Computed values

Task: estimate the r2SCAN+rVV10 result for SiCl4 adsorbed on methylated amorphous SiO2 (a model of SiOCH), with 2.8 Si-CH3 and 1.4 OH per nm² (1.45 nm² cell) (remark: not checked against measurements; one patch of a glass that a learned potential made; the slab may have a lower form).
Answer: molecular adsorption energy (negative if bound) -0.46 eV